Simulation summary

When Co at the Σ = 9 (114)[1-10] symmetric tilt grain boundary in fcc Ir (substitutional at Ir site, 3.19 solute atoms/nm²) is calculated with PBEsol (remark: a lower structure may exist), the m_Co, magnetic moment of the Co solute is 1.21 μ_B.